InGaSTe (Fmmm), at 2 GPa | r2SCAN (remark: doubtful: the k-mesh, or the interpolation on it, may be too coarse) | unit-cell parameter a: 6.873 Å | lattice parameter b: 10.74 Å | c-axis lattice parameter: 11.27 Å | ρ_calc: 5.494 g/cc | mean distance to the closest neighbouring atom: 2.762 Å | distance from gallium to the closest atom in its first coordination shell: 3.264 Å
iridium (Ir) | PBE | unit-cell parameter a: 3.866 Å | ρ_calc: 22.10 g/cc | mean distance to the closest neighbouring atom: 2.733 Å; vs experiment: a = 3.839 Å (293 K), density = 22.4 g/cm³ (from specific gravity)
HfMoWTiO8 (Pm) | PBEsol | unit-cell parameter a: 4.777 Å | lattice parameter b: 2.970 Å | c-axis lattice parameter: 9.584 Å | ρ_calc: 7.747 g/cc | mean distance to the closest neighbouring atom: 1.976 Å | interaxial angle β in the conventional cell: 91.36 deg
HfSiC2 (P3m1) | PBE | unit-cell parameter a: 3.319 Å | c-axis lattice parameter: 11.12 Å | ρ_calc: 7.219 g/cc | mean distance to the closest neighbouring atom: 1.992 Å | distance from hafnium to the closest atom in its first coordination shell: 2.098 Å | distance from hafnium to the furthest atom in its first coordination sphere: 2.233 Å
vanadium monoselenide (VSe) (Cmcm) | PBEsol | unit-cell parameter a: 3.780 Å | lattice parameter b: 5.959 Å | c-axis lattice parameter: 5.939 Å | ρ_calc: 6.450 g/cc | mean distance to the closest neighbouring atom: 2.552 Å
Pd6GeSi2 (P-6) | r2SCAN | unit-cell parameter a: 6.553 Å | c-axis lattice parameter: 3.503 Å | ρ_calc: 9.782 g/cc | mean distance to the closest neighbouring atom: 2.483 Å | distance from palladium to the closest atom in its first coordination shell: 2.436 Å | distance from palladium to the furthest atom in its first coordination sphere: 2.950 Å
Ge2MnTe4, two-dimensional (2D) nanosheet | rev-vdW-DF2 | unit-cell parameter a: 3.980 Å | mean distance to the closest neighbouring atom: 2.742 Å | thickness d from the bottommost to the topmost atom: 10.65 Å
ZnMnSeS (P3m1), +0.8% biaxial strain in the (0001) plane | PBE | unit-cell parameter a: 4.042 Å | c-axis lattice parameter: 26.19 Å | ρ_calc: 4.146 g/cc | mean distance to the closest neighbouring atom: 2.443 Å | distance from zinc to the closest atom in its first coordination shell: 2.364 Å | distance from zinc to the furthest atom in its first coordination sphere: 2.485 Å